Simulation summary

Q: What does PBEsol ΔSCF on r²SCAN+rVV10 geometries give for a C atom (in CH3; bonded to 3 H, and to Si of the surface) of reacted HfCp2Me2 (split into C11H13Hf (on O) and CH3 (on Si)) on dried non-crystalline SiO$_{2}$ with strained, surface-exposed Si and free OH at an areal density of 1.4 nm⁻² (coverage 0.69 per nm²) (remark: not checked against measurements; one small patch, and a learned potential made the glass; the surface is metastable, as it has a lower form; other products may be lower)?
A: The core-level C 1s binding-energy shift (relative to C bonded to 3 H and Hf in gaseous HfCp2Me2) is 1.47 eV.

Task: estimate the LAK on r²SCAN geometries result for an H atom (neighbours In at 1.86 Å (which has 5 O), In at 1.88 Å (5 O), In at 2.35 Å (5 O); nearest O at 2.42 and 2.45 Å) at an O vacancy holding one H (charge -1; as H on metal; the missing O was bonded to 3 In; nearest metals In at 1.9 Å, In at 2.0 Å, In at 2.2 Å, Zn at 3.0 Å and In at 3.1 Å) in InGaZnO$_{4}$ in the amorphous phase (remark: such values missed their lab check, which had only other elements; a learned potential made the glass; it may ionize in a larger cell; metals trap two of the electrons, and in HSE06 such forms are almost never as stable as charge +1).
Answer: NQCC C_Q for ²H 0.062 MHz and asymmetry parameter η of the electric field gradient tensor 0.38

Task: estimate the optB88-vdW//r²SCAN+rVV10 result for an inhibitor layer of benzotriazole (bound by benzotriazole + OH* → C6H4N3* + H2O) on OH-terminated amorphous HfO$_{2}$ (6.7 OH nm⁻²) (1.19 nm² cell) (remark: r2SCAN+rVV10 missed its lab check on layers' densities and losses; one patch of a glass that a learned potential made).
Answer: mean reaction energy of the molecules added between 0 and 0.8 per nm² -0.48 eV, mean reaction energy of the molecules added between 0.8 and 1.7 per nm² -0.38 eV, mean reaction energy of the molecules added between 1.7 and 2.5 per nm² -0.86 eV, mean reaction energy of the molecules added between 2.5 and 3.3 per nm² -0.52 eV, mean reaction energy of the molecules added between 3.3 and 4.2 per nm² -0.27 eV and mean reaction energy of the molecules added between 4.2 and 5 per nm² 0.80 eV

Q: What does r²SCAN+rVV10 give for one Ga adatom on unpassivated Si(100) with buckled Si–Si dimers in a p(2×2) arrangement (remark: may depend on the cell and k-mesh)?
A: The nearest-neighbour distance to Si at the preferred adsorption site is 2.52 angstrom, the adatom height at the lowest-energy site, relative to the outermost atom of the clean surface is 1.15 angstrom, the Bader charge at the most stable site is 0.31 e and the abs(m$_{s}$) of the adatom from Hirshfeld partitioning, lowest-energy adsorption site is 0.00 μ_B.

Task: estimate the optB88-vdW//rev-vdW-DF2 result for RuO(hfac)/Ru(0001) (hfac: hexafluoroacetylacetonate) (remark: the same calculation in rev-vdW-DF2 missed its lab check).
Answer: formation energy w.r.t. Ru(s) + H$_{2}$O(g) + CH$_{4}$(g) + HF(g) + H$_{2}$(g) 8.34 eV